First-principles data

1. ordered Sn0.25Ge0.75Se in P21/m: rev-vdW-DF2 atomic volume 24.6 A^3/atom
2. LiSbTe2 in P-421m: SevenNet-0 (machine-learned potential) (remark: doubtful: it relaxed to a cell whose proportions differ from the given one's by over 8%) Voigt–Reuss–Hill shear modulus 7.69 GPa, polycrystalline Young's modulus (Hill) 20.69 GPa, elastic stiffness coefficient c11 45.04 GPa, elastic stiffness coefficient c12 25.15 GPa, elastic stiffness coefficient c13 16.58 GPa, elastic stiffness coefficient c33 19.70 GPa
3. K3AuGe4 in Pmmn, neutral antisite Au on the Ge sublattice (site 2 of 2), 32-site supercell: DFT-PBEsol total spin magnetic moment of the cell 1.001 μ_B, largest local magnetic moment (spin contribution) 0.101 μ_B
4. ordered Ga0.25Al0.75N in P3m1: PET-OMat-S (machine-learned potential) formation enthalpy -1.22 eV/atom